## Ca4RuSn (C2/c)
DFT-r2SCAN results
plasma frequency: 1.94 eV
rms Fermi velocity: 2.86 ×10⁵ m/s
resistivity times mean free path: 41.0 ×10⁻¹⁶ Ω m²
lowest plasma frequency: 1.53 eV
highest plasma frequency: 2.53 eV
resistivity times mean free path along best axis: 26.2 ×10⁻¹⁶ Ω m²

## aluminum monotelluride (AlTe) (P6̄m2, hexagonal)
DFT-HSE06 results
calculated band gap: 1.50 eV

## PaTc₂Al (P4/mmm, tetragonal)
DFT-r2SCAN results
unscreened plasma energy of free electrons: 5.78 eV
least unscreened plasma energy over polarisations: 5.00 eV
lowest plasmon: 16.69 eV
sunlight absorbed by an opaque piece: 41 %
daylight through a 10 nm film: 19 %
width of hyperbolic range: 0.00 eV

## SiHTe (C2/m, monoclinic)
DFT-HSE06 results
calculated band gap: 2.54 eV

## CaYb(CN₂)I₂ (Cm, monoclinic)
r²SCAN+rVV10 results
field gradient Vzz (Ca): -1.46 ×10²¹ V/m²
field gradient's asymmetry (Ca): 0.93
quadrupole coupling size (Ca): 1.44 MHz
highest NQR line (Ca): 0.280 MHz
field gradient Vzz (Yb): 8.84 ×10²¹ V/m²
field gradient's asymmetry (Yb): 0.87

## Y5ZrP6 (C2/m)
DFT-r2SCAN results
calculated band gap: 0.00 eV

## K2CrNpSe4 (P2/m)
r²SCAN+rVV10 results
states at the Fermi level per eV per atom of its element (Cr 3d): 0.61
states at the Fermi level per eV per atom of its element (Np 6d): 0.097
states at the Fermi level per eV per atom of its element (Np 5f): 0.57
states at the Fermi level per eV per atom of its element (Se 4p): 0.12

## Rh₅Ge₂As (Pbam, orthorhombic)
DFT-r2SCAN results
mean interband ε2 from 800 to 2500 nm: 42